When double perovskite NbScBa2O6 is calculated with PBEsol, the lowest zone-center optical phonon frequency (negative if imaginary) is 81.63 cm⁻¹, the average lattice thermal conductivity at 300 K is 5.929 W/m-K and the average κL at 300 K (isotopically pure) is 5.942 W/m-K.
We ran PBEsol on Al2GaInSb4 in P-4m2 (at 1 GPa) and found that its lowest zone-center optical phonon frequency (negative if imaginary) is 36.72 cm⁻¹, its average lattice thermal conductivity at 300 K is 13.88 W/m-K, its κph(300 K) perpendicular to the c axis is 15.01 W/m-K, its c-axis component of the lattice thermal conductivity tensor at 300 K is 11.61 W/m-K and its average κL at 300 K (isotopically pure) is 14.00 W/m-K.
We ran PET-OMAD-S+D3(BJ) (machine-learned potential) on Mo2S2SeTe in Cm (+2% biaxial strain in the (100) plane) and found that its lowest zone-center optical phonon frequency (negative if imaginary) is 127.6 cm⁻¹.
We ran r²SCAN on InGa2Al3Sb6 in P3m1 and found that its lowest zone-center optical phonon frequency (negative if imaginary) is 28.42 cm⁻¹, its average lattice thermal conductivity at 300 K is 18.99 W/m-K, its κph(300 K) perpendicular to the c axis is 22.51 W/m-K and its average κL at 300 K (isotopically pure) is 19.28 W/m-K.
We ran PET-OMAD-S (machine-learned potential) on β-elemental tin in I41/amd (-1% biaxial strain in the (110) plane) and found that its lowest zone-center optical phonon frequency (negative if imaginary) is 40.32 cm⁻¹.
When monoclinic copper germanium sulphide (+0.5% biaxial strain in the (010) plane) is calculated with PET-OMat-S (machine-learned potential), the lowest zone-center optical phonon frequency (negative if imaginary) is 59.29 cm⁻¹.
When Ga2PN in P4/mmm (+2.4% biaxial strain in the (001) plane) is calculated with r²SCAN (remark: doubtful), the lowest zone-center optical phonon frequency (negative if imaginary) is -279.1 cm⁻¹.
When SrBaFr2F6 in Fm-3m (-2% biaxial strain in the (111) plane) is calculated with HISS, the lowest zone-center optical phonon frequency (negative if imaginary) is -62.03 cm⁻¹.
We ran SevenNet-0 (machine-learned potential) on RhPdFeGe in F-43m and found that its lowest zone-center optical phonon frequency (negative if imaginary) is 43.32 cm⁻¹.
When PdRb2S2 in Immm (-0.5% uniaxial strain along [100]) is calculated with r²SCAN, the lowest zone-center optical phonon frequency (negative if imaginary) is 58.43 cm⁻¹, the average electronic part of the relative permittivity is 5.074 and the direction-averaged n(0) is 2.253.
When Pt2CoCr in P4/mmm is calculated with HSE06 (remark: doubtful: the cell isn't fully relaxed), the lowest zone-center optical phonon frequency (negative if imaginary) is 120.2 cm⁻¹.
We ran LDA on cubic boron monoarsenide in F-43m (+3% uniaxial strain along [001], other dimensions held) and found that its lowest zone-center optical phonon frequency (negative if imaginary) is 680.6 cm⁻¹.
When IrBaH6 in R-3m is calculated with r²SCAN, the lowest zone-center optical phonon frequency (negative if imaginary) is -2567 cm⁻¹.
When LiAu4Ni in P4/mmm is calculated with PBEsol, the lowest zone-center optical phonon frequency (negative if imaginary) is 44.40 cm⁻¹.
We ran MACE-MPA-0 (machine-learned potential) on CuPtRuTa in Pmmm and found that its lowest zone-center optical phonon frequency (negative if imaginary) is 105.0 cm⁻¹.
When PtS2Cl2 in C2/m (+0.8% uniaxial strain along [010]) is calculated with rVV10, the lowest zone-center optical phonon frequency (negative if imaginary) is 96.05 cm⁻¹.